First-principles data

| crystal | space group | system | method | remark | result |
|---|---|---|---|---|---|
| amorphous SiO2 with 4.1 OH per nm² | - | reaction WF6 → WF5* + F* at a full inhibitor layer of acetic acid (bound by AcOH + OH* → C2H3O2* + H2O; 3.4 per nm²), 1.45 nm² cell, gas at 10 Pa | transition-state theory on rev-vdW-DF2//r²SCAN+rVV10 | not checked against measurements; one patch of a glass that a learned potential made; other bonds change too; the product can fall back, so it assumes a further step that takes 1 s; the slab has a lower form; with estimated vibrations | log10(net TOF / s⁻¹) at 250 °C, without competing reactions -13.5; log10(net TOF / s⁻¹) at 400 °C, without competing reactions -13.7; log10(net TOF / s⁻¹) at 550 °C, without competing reactions -13.8 |
| IrO(CH$_2$CHCH$_2$)* dissociation to Ir(CH$_2$CHCH$_2$)* + O* at the (111) surface of iridium | - | - | rev-vdW-DF2 | - | TS Ir···O distance (bond cleavage) 2.43 angstrom; imaginary frequency of the transition state (magnitude, rigid slab) 175 cm⁻¹; net charge on the adsorbate at the saddle point (Bader partitioning) -0.46 e; ΔE$_{ZPE}$‡ for the forward reaction -0.01 eV |
| underdense amorphous InGaZnO$_4$ of density 4.75 g/cm³ | - | In atom (bonded to 5 O at 2.07 to 2.22 Å), no defects, quench #3 | LAK on r²SCAN geometries | such values missed their lab check, which had only other elements; a learned potential made the glass | ¹¹⁵In quadrupolar coupling constant C_Q -202 MHz |
| Mo | Im-3m | free-standing 0.63 nm thick (100) film, 4 atomic layers, with 10.1 Cl atoms/nm² adsorbed in an ordered layer on the top face | PBEsol on rescaled r²SCAN geometries | not checked against measurements; the adsorbed atoms are so close that they probably repel and overlap | E$_{ads}$ per Cl atom (vs. ½ Cl$_2$, negative = exothermic, ZPE excluded) -2.82 eV |